We ran hybrid DFT (HSE06) on orthorhombic Zn2Pb3CdO6 (No. 35) and found that its computed min. direct gap is 1.982 eV.
When SrCaNI (P-6m2) is calculated with DFT-PBEsol, the computed min. direct gap is 2.156 eV.